LAK on r²SCAN geometries run on O-substituted cubic BN (F-43m) ([O] = 2.7×10²¹ cm⁻³, 3.12% of N sites), periodic dopants in charge state q = 0, undoped lattice parameters from r2SCAN, w/o SOC (remark: the same calculation in HSE06 missed its lab check; the mass is rough, as the band is strongly mixed) finished: conduction-electron optical mass m_opt = 0.471 m0, ħω_p = 2.79 eV